Relaxed structures from a DFT study of the P vacancy at the P core of the perfect 60° dislocation in InP (F-43m)

They can include metastable forms and reference structures, such as a clean host or a free molecule. Learned potentials proposed many of the starting structures, and made any amorphous part.

The defect in the dipole's cell (In288P287, charge +2, net moment 1 μB), relaxed in r2SCAN:
575
Lattice="19.6787 -20.5315 -0.9592 23.5939 20.5315 0.4259 0 0 16.707" pbc="T T T"
P 25.756 -0.473 -0.315
P 16.74 -3.891 0.047
P 23.936 -3.849 -0.036
In 12.02 -3.223 0.038
In 19.082 -2.978 -0.041
In 26.35 -2.99 -0.033
P 21.716 -7.259 0.131
In 24.122 -6.41 0.108
P 31.579 -3.57 0.106
P 21.508 -17.534 0.199
In 23.956 -16.65 0.201
P 24.129 -14.087 0.224
P 26.639 -10.667 0.208
In 21.779 -9.821 0.202
In 29.075 -9.803 0.243
P 29.092 -7.191 0.158
In 16.919 -6.439 0.2
In 31.52 -6.226 0.209
In 16.805 -16.693 0.257
P 16.95 -14.139 0.323
In 26.57 -13.25 0.25
In 19.342 -13.247 0.253
P 19.38 -10.689 0.253
In 14.629 -9.883 0.39
P 14.568 -7.348 0.404
In 34.21 -2.893 0.411
P 12.239 -10.708 0.53
In 9.83 -6.565 0.6
P 42.152 -0.472 0.573
In 37.48 0.433 0.609
P 7.423 -7.304 0.727
P 9.768 -4.042 0.716
P 35.006 -0.415 0.69
P 37.997 2.956 0.76
In 5.358 -2.925 0.898
In 33.442 4.067 0.937
In 35.851 7.303 0.882
P 6.094 -0.44 1.048
P 33.434 6.575 0.995
In 1.326 0.464 1.101
P 31.084 3.187 1.07
In 31.02 10.701 1.085
In 8.621 0.377 1.227
P 9.18 2.903 1.192
In 28.658 7.36 1.169
P 28.623 9.888 1.193
P 11.762 6.231 1.318
P 26.31 6.427 1.306
P 14.203 9.808 1.284
P 21.479 9.804 1.348
In 16.64 10.663 1.343
In 23.878 10.687 1.306
P 16.725 13.247 1.335
P 23.952 13.245 1.336
In 26.344 14.151 1.282
In 11.738 3.593 1.416
In 26.444 3.881 1.365
P 19.098 6.374 1.407
In 14.177 7.193 1.368
In 21.507 7.243 1.384
In 19.172 14.087 1.368
P 19.406 16.65 1.429
P 26.551 16.704 1.37
In 21.865 17.541 1.429
P 16.822 2.943 1.505
P 24.102 2.96 1.487
In 19.247 3.813 1.513
P 14.767 -0.544 1.628
P 29.316 -0.419 1.734
In 17.184 0.402 1.694
In 24.528 0.43 1.74
P 22.161 -0.464 1.766
In 22.672 -2.99 2.029
In 31.42 0.863 2.026
P 20.287 -3.851 2.067
P 27.682 -3.804 2.091
In 15.476 -3.026 2.067
In 30.124 -2.893 2.133
P 25.376 -7.245 2.209
In 20.496 -6.405 2.212
In 27.799 -6.382 2.229
P 17.935 -17.578 2.336
In 20.349 -16.662 2.294
P 20.521 -14.104 2.336
In 22.935 -13.232 2.314
P 22.991 -10.667 2.293
P 30.275 -10.726 2.346
In 18.193 -9.827 2.344
In 25.412 -9.819 2.29
P 18.116 -7.276 2.292
P 32.732 -7.167 2.32
P 13.138 -3.879 2.277
In 15.805 -13.253 2.422
In 13.325 -6.434 2.449
P 15.818 -10.714 2.459
In 35.205 -6.391 2.46
P 35.398 -3.813 2.506
In 11.038 -9.869 2.621
In 37.917 -2.995 2.563
P 10.989 -7.344 2.689
P 38.577 -0.488 2.69
In 41.031 0.423 2.67
In 6.312 -6.401 2.839
In 34.049 0.682 2.817
P 6.458 -3.861 2.941
In 8.833 -2.99 2.866
In 36.944 3.921 2.861
P 34.552 3.166 3.002
P 37.008 6.45 2.953
P 9.912 -0.684 3.119
In 32.255 7.392 3.096
P 2.51 -0.432 3.161
In 4.997 0.451 3.178
P 5.48 2.992 3.236
In 29.911 4.059 3.169
P 29.866 6.569 3.245
P 32.217 9.911 3.161
In 7.98 3.799 3.295
P 8.098 6.379 3.3
In 27.454 10.742 3.296
In 10.555 7.192 3.377
In 25.113 7.286 3.398
P 17.845 9.776 3.433
P 25.077 9.838 3.384
In 20.268 10.649 3.436
In 13.003 10.742 3.354
P 27.51 13.285 3.35
In 22.779 14.106 3.433
P 13.037 2.631 3.522
P 27.642 3.017 3.459
P 15.411 6.287 3.464
P 22.733 6.396 3.472
In 17.839 7.193 3.486
P 20.362 13.218 3.45
P 23.024 16.664 3.504
In 25.445 17.591 3.474
P 20.507 2.965 3.612
In 15.474 3.677 3.573
In 22.892 3.842 3.563
P 18.508 -0.456 3.799
In 13.434 -0.004 3.774
In 20.899 0.424 3.806
In 28.076 0.505 3.784
P 25.756 -0.468 3.862
P 23.936 -3.844 4.14
In 19.028 -2.978 4.117
In 26.35 -2.985 4.143
P 16.671 -3.865 4.2
P 21.715 -7.254 4.307
P 29.092 -7.194 4.335
In 24.122 -6.405 4.283
P 31.578 -3.57 4.281
P 21.519 -17.537 4.372
In 16.803 -16.691 4.431
In 23.97 -16.664 4.367
P 24.136 -14.098 4.399
In 26.579 -13.265 4.426
In 19.341 -13.242 4.426
P 19.382 -10.685 4.427
P 26.643 -10.678 4.385
In 21.779 -9.815 4.376
In 29.076 -9.806 4.42
In 16.9 -6.41 4.364
In 31.52 -6.227 4.384
In 12.152 -2.905 4.445
P 16.952 -14.138 4.496
In 14.614 -9.837 4.531
P 14.536 -7.295 4.509
In 34.207 -2.893 4.585
P 12.234 -10.687 4.686
P 42.181 -0.472 4.742
In 9.855 -6.472 4.803
In 37.473 0.435 4.78
P 7.453 -7.26 4.916
P 9.886 -3.944 4.932
P 35.001 -0.414 4.864
P 37.997 2.957 4.934
In 35.85 7.321 5.048
In 5.41 -2.923 5.05
In 33.444 4.074 5.11
P 6.205 -0.454 5.243
In 8.785 0.317 5.178
P 31.087 3.19 5.243
P 33.437 6.583 5.165
In 1.37 0.456 5.256
In 28.665 7.378 5.346
In 31.036 10.741 5.265
P 9.218 2.874 5.379
P 28.64 9.909 5.371
In 26.36 14.16 5.45
In 11.766 3.621 5.537
In 26.446 3.889 5.541
P 11.771 6.25 5.475
P 26.317 6.436 5.482
In 14.187 7.203 5.529
P 14.208 9.815 5.454
P 21.487 9.813 5.522
In 16.644 10.667 5.514
In 23.887 10.696 5.477
P 16.729 13.25 5.509
P 23.966 13.253 5.508
In 19.177 14.09 5.541
P 26.591 16.71 5.537
P 19.109 6.39 5.582
In 21.517 7.254 5.556
P 19.415 16.653 5.603
In 21.877 17.543 5.6
P 16.85 2.953 5.678
P 24.103 2.965 5.663
In 19.262 3.833 5.68
P 14.963 -0.547 5.869
P 22.141 -0.457 5.934
P 29.319 -0.416 5.908
In 17.313 0.427 5.878
In 24.515 0.432 5.911
P 20.269 -3.845 6.222
In 22.657 -2.984 6.194
In 31.421 0.867 6.204
P 27.683 -3.802 6.265
In 15.528 -3.028 6.325
In 30.125 -2.892 6.309
P 25.377 -7.242 6.381
In 20.486 -6.399 6.382
In 27.8 -6.38 6.404
P 17.936 -17.579 6.505
In 20.348 -16.659 6.459
P 20.521 -14.102 6.507
In 22.933 -13.229 6.479
P 22.992 -10.665 6.464
P 30.277 -10.735 6.521
In 18.187 -9.821 6.512
In 25.412 -9.816 6.459
P 18.103 -7.269 6.451
P 32.731 -7.168 6.495
P 13.22 -3.953 6.542
In 15.802 -13.241 6.584
P 15.807 -10.7 6.6
In 13.358 -6.483 6.617
In 35.205 -6.392 6.634
P 35.395 -3.813 6.679
In 37.913 -2.995 6.731
In 11.038 -9.881 6.788
In 41.026 0.423 6.823
P 11.005 -7.363 6.857
P 38.573 -0.488 6.857
In 6.291 -6.424 7.025
In 34.051 0.684 6.992
In 36.944 3.926 7.032
P 6.404 -3.886 7.139
In 8.793 -3.114 7.086
P 37.006 6.456 7.118
P 34.553 3.168 7.174
P 2.537 -0.432 7.331
In 5.037 0.445 7.333
In 29.911 4.056 7.343
In 32.254 7.387 7.268
P 32.215 9.904 7.335
P 5.484 2.988 7.414
P 29.865 6.566 7.42
P 9.599 -0.685 7.469
In 7.985 3.768 7.458
P 8.105 6.357 7.476
In 13.004 10.739 7.527
In 27.447 10.734 7.471
P 27.492 13.274 7.529
P 27.641 3.015 7.634
P 15.453 6.377 7.638
P 22.73 6.398 7.647
In 10.562 7.178 7.551
In 25.111 7.285 7.573
P 17.864 9.814 7.609
P 25.07 9.835 7.559
In 20.286 10.67 7.611
P 20.373 13.234 7.625
In 22.791 14.115 7.604
In 25.467 17.592 7.636
P 13.143 2.859 7.652
In 15.561 3.8 7.737
In 22.891 3.844 7.74
In 17.877 7.242 7.663
P 23.04 16.672 7.675
In 13.622 0.31 7.841
P 20.507 2.968 7.788
P 18.535 -0.456 8.019
P 25.753 -0.468 8.032
In 20.918 0.43 8.004
In 28.074 0.503 7.956
P 23.932 -3.844 8.304
In 19.072 -2.975 8.306
In 26.346 -2.986 8.314
P 16.731 -3.889 8.414
P 21.511 -17.533 8.539
In 23.958 -16.647 8.529
In 21.776 -9.816 8.547
P 21.711 -7.254 8.474
P 29.093 -7.191 8.509
In 24.119 -6.406 8.454
P 31.579 -3.569 8.458
In 16.804 -16.692 8.599
P 24.131 -14.084 8.567
In 26.574 -13.252 8.583
In 19.34 -13.244 8.598
P 19.378 -10.686 8.594
P 26.642 -10.669 8.554
In 29.077 -9.803 8.592
In 16.918 -6.434 8.552
In 31.521 -6.226 8.56
P 11.476 -0.699 8.64
P 16.949 -14.137 8.659
In 14.626 -9.881 8.702
P 14.565 -7.349 8.677
In 12.087 -3.153 8.678
In 34.21 -2.892 8.761
P 12.236 -10.706 8.854
P 42.154 -0.47 8.902
In 9.816 -6.607 8.976
P 35.007 -0.414 9.037
In 37.48 0.435 8.953
P 7.408 -7.328 9.095
P 9.811 -4.112 9.135
P 37.996 2.959 9.106
In 35.849 7.305 9.221
In 5.376 -2.935 9.253
In 33.442 4.066 9.284
P 33.434 6.574 9.338
In 1.329 0.465 9.392
P 31.085 3.181 9.416
In 31.01 10.684 9.443
P 6.106 -0.454 9.484
In 28.654 7.353 9.523
P 28.614 9.879 9.549
In 8.635 0.406 9.558
P 9.225 2.911 9.588
P 14.208 9.827 9.634
In 26.347 14.151 9.63
In 11.796 3.617 9.706
In 26.442 3.88 9.717
P 11.775 6.253 9.661
P 26.305 6.424 9.658
In 14.188 7.218 9.708
In 21.518 7.253 9.734
P 21.485 9.812 9.699
In 16.646 10.675 9.691
In 23.883 10.692 9.654
P 23.955 13.249 9.687
P 16.728 13.257 9.685
In 19.175 14.093 9.714
P 26.564 16.702 9.723
P 24.1 2.96 9.839
P 19.111 6.389 9.76
P 19.407 16.655 9.774
In 21.864 17.543 9.76
P 16.85 2.955 9.856
In 19.264 3.828 9.862
P 14.894 -0.541 10.045
P 22.164 -0.462 10.118
P 29.314 -0.42 10.084
In 17.265 0.412 10.073
In 24.531 0.43 10.091
P 20.298 -3.853 10.407
P 27.68 -3.804 10.44
In 22.68 -2.989 10.376
In 31.421 0.857 10.374
In 15.537 -3.018 10.486
In 30.123 -2.894 10.484
In 20.346 -16.663 10.634
P 22.987 -10.664 10.639
In 25.409 -9.816 10.634
P 18.12 -7.287 10.635
P 25.373 -7.242 10.556
In 20.499 -6.407 10.561
In 27.798 -6.382 10.58
P 17.931 -17.574 10.682
P 20.518 -14.104 10.682
In 22.931 -13.229 10.657
P 30.276 -10.722 10.698
In 18.194 -9.838 10.691
P 32.732 -7.162 10.673
P 13.277 -4.072 10.704
In 15.806 -13.266 10.76
P 15.817 -10.729 10.776
In 13.381 -6.593 10.789
In 35.206 -6.388 10.812
P 35.398 -3.809 10.857
In 37.917 -2.992 10.91
In 11.041 -9.935 10.968
P 11.009 -7.423 11.035
P 38.576 -0.486 11.035
In 41.03 0.425 11.003
In 6.279 -6.451 11.201
In 34.052 0.679 11.167
In 36.943 3.918 11.209
P 6.388 -3.91 11.326
In 8.793 -3.199 11.278
P 37.004 6.447 11.295
P 34.55 3.163 11.351
In 32.249 7.362 11.446
P 2.412 -0.426 11.496
In 4.844 0.498 11.475
In 29.909 4.04 11.52
P 32.21 9.875 11.511
P 5.458 3.01 11.58
In 7.956 3.834 11.635
P 8.091 6.404 11.647
P 29.859 6.549 11.596
In 27.438 10.722 11.65
In 10.557 7.196 11.722
P 25.062 9.828 11.738
In 13.004 10.748 11.706
P 27.477 13.262 11.709
P 9.57 -0.769 11.835
P 27.636 3.006 11.811
P 15.443 6.367 11.816
P 22.729 6.394 11.826
In 17.872 7.234 11.838
In 25.108 7.279 11.751
P 17.856 9.807 11.786
In 20.279 10.664 11.788
P 20.359 13.228 11.801
In 22.774 14.108 11.78
P 22.996 16.665 11.847
In 25.407 17.587 11.802
P 13.117 2.84 11.86
In 15.559 3.791 11.916
In 22.894 3.842 11.917
P 20.511 2.966 11.968
In 13.688 0.336 12.103
In 28.074 0.497 12.137
P 18.554 -0.459 12.182
P 25.754 -0.473 12.217
In 20.931 0.429 12.175
P 23.938 -3.848 12.491
In 19.09 -2.978 12.479
In 26.351 -2.99 12.496
In 24.121 -6.41 12.635
P 16.751 -3.896 12.566
P 31.579 -3.57 12.635
P 21.504 -17.532 12.721
In 23.95 -16.645 12.713
P 24.127 -14.082 12.748
P 26.638 -10.661 12.735
In 21.777 -9.82 12.729
P 21.714 -7.259 12.659
P 29.092 -7.192 12.688
In 16.925 -6.446 12.725
In 31.52 -6.226 12.739
In 16.803 -16.692 12.784
P 16.946 -14.137 12.849
In 19.34 -13.25 12.779
In 26.568 -13.242 12.773
P 19.378 -10.692 12.779
In 29.076 -9.804 12.774
In 12.125 -3.439 12.831
In 14.639 -9.927 12.883
P 14.589 -7.401 12.859
In 34.21 -2.892 12.94
P 11.529 -0.929 12.9
P 12.239 -10.723 13.045
P 42.141 -0.471 13.094
In 37.481 0.434 13.134
In 9.809 -6.696 13.152
P 35.006 -0.413 13.217
P 7.39 -7.363 13.269
P 9.797 -4.203 13.321
P 37.995 2.958 13.287
In 5.301 -2.939 13.395
In 35.85 7.29 13.405
In 33.442 4.059 13.464
P 33.432 6.566 13.52
P 5.888 -0.421 13.589
In 1.311 0.469 13.607
P 31.084 3.177 13.597
In 31 10.652 13.616
In 8.298 0.467 13.663
P 9.152 2.91 13.733
In 28.648 7.338 13.699
P 28.602 9.862 13.725
P 11.756 6.257 13.835
P 26.298 6.414 13.837
P 14.203 9.821 13.811
In 23.876 10.687 13.832
In 26.328 14.145 13.804
In 11.739 3.631 13.892
In 26.438 3.871 13.895
P 19.108 6.389 13.936
In 14.18 7.211 13.886
In 21.516 7.25 13.912
P 21.478 9.809 13.876
In 16.642 10.67 13.87
P 23.939 13.244 13.863
P 16.725 13.252 13.864
In 19.172 14.09 13.895
P 26.505 16.699 13.886
P 16.851 2.955 14.035
P 24.095 2.954 14.019
In 19.266 3.831 14.038
P 19.403 16.653 13.957
In 21.86 17.542 13.952
P 14.972 -0.542 14.219
In 17.329 0.423 14.243
P 22.15 -0.465 14.304
P 29.317 -0.422 14.263
In 24.52 0.424 14.273
P 20.292 -3.854 14.592
P 27.682 -3.805 14.62
In 15.586 -3.031 14.64
In 22.676 -2.99 14.558
In 31.423 0.855 14.558
P 25.375 -7.243 14.737
In 20.497 -6.408 14.743
In 30.125 -2.896 14.663
In 20.347 -16.664 14.821
In 22.931 -13.231 14.84
P 22.989 -10.667 14.821
In 25.409 -9.816 14.818
P 18.116 -7.286 14.82
In 27.799 -6.382 14.758
P 17.933 -17.577 14.865
P 20.518 -14.105 14.864
P 30.275 -10.733 14.879
In 18.191 -9.838 14.873
P 32.731 -7.169 14.852
P 13.37 -4.164 14.868
In 15.804 -13.255 14.953
P 15.81 -10.715 14.988
In 13.412 -6.675 14.982
In 35.204 -6.393 14.992
P 35.395 -3.814 15.036
In 37.914 -2.996 15.093
In 11.04 -9.941 15.158
P 11.019 -7.428 15.226
P 11.412 -0.897 15.24
P 38.572 -0.488 15.218
In 41.025 0.424 15.196
In 34.054 0.679 15.349
In 6.254 -6.474 15.366
In 8.651 -3.199 15.362
In 36.944 3.919 15.392
P 6.282 -3.935 15.468
P 34.551 3.164 15.533
P 37.006 6.448 15.483
In 32.249 7.362 15.626
P 9.298 -0.714 15.67
P 2.429 -0.427 15.701
In 4.871 0.493 15.73
In 29.909 4.042 15.698
P 32.208 9.876 15.691
P 5.45 3.011 15.766
In 7.945 3.822 15.818
P 8.087 6.395 15.83
P 29.858 6.551 15.775
In 27.429 10.711 15.826
In 10.553 7.18 15.915
In 25.102 7.271 15.93
P 25.053 9.82 15.915
In 13.002 10.738 15.888
P 27.455 13.248 15.881
P 13.094 2.89 16.038
P 27.638 3.007 15.989
P 15.439 6.369 15.993
P 22.722 6.388 16.005
In 17.869 7.232 16.016
P 17.856 9.805 15.965
In 20.278 10.662 15.968
P 20.361 13.227 15.982
In 22.777 14.108 15.964
P 23.007 16.665 16.035
In 25.423 17.587 16.004
P 20.5 2.961 16.148
In 15.555 3.796 16.094
In 22.886 3.836 16.096
In 13.597 0.386 16.15
In 28.075 0.497 16.313
P 18.523 -0.463 16.383
In 20.91 0.425 16.365
